Calculations on Al4 Ir1 Pt2 (C2/m) with MS0 (remark: doubtful: it includes the strain energy of another functional's geometry) yield a ΔHf of -0.8 eV/atom.
Calculations on Ir4 Nb1 Ru2 Ta1 (Pmm2) with PBEsol yield a ΔHf of -0.5 eV/atom.
Calculations on Al3 As4 In3 N2 (P3m1) with HSE06 (remark: doubtful: it includes the strain energy of another functional's geometry) yield a ΔHf of -0.2 eV/atom.
Calculations on WAu4 (I4/m) with RPA@r²SCAN yield a ΔHf of 0.4 eV/atom.
Calculations on Co1 Pt1 (P-3m1) with RPA@PBEsol (remark: doubtful: it includes the strain energy of another functional's geometry) yield a ΔHf of -0.1 eV/atom. In experiments on Co1 Pt1 (P4/mmm), the formation enthalpy is -26.8 kJ/mol (ordered).
With rev-vdW-DF2, we obtain for Hf1 S1 Se3 Sn1 (Pm) a ΔHf of -0.9 eV/atom.
With OFR2, we obtain for Cd1 F6 Li1 Rb2 (Fm-3m) (remark: doubtful: it includes the strain energy of another functional's geometry) a ΔHf of -2.4 eV/atom.
Calculations on Ag1 Al1 Cu1 Pt1 (F-43m) with PET-OMat-S (machine-learned potential) yield a ΔHf of -0.2 eV/atom.
Calculations on In1 Mo1 O2 (R-3m) with HSE06 (remark: doubtful: it includes the strain energy of another functional's geometry) yield a ΔHf of -1.2 eV/atom.
Calculations on Al1 B1 Ga4 P6 (P3m1) with r²SCAN yield a ΔHf of -0.4 eV/atom.
Calculations on NbCoSi (F-43m) with LDA yield a ΔHf of -0.7 eV/atom.
With LDA, we obtain for Ru1 Si1 (P63/mmc) (remark: doubtful: it includes the strain energy of another functional's geometry) a ΔHf of -0.4 eV/atom. As measured, Ru1 Si1 (phase not stated) has a formation enthalpy of -15.9 kcal/mol (298 K).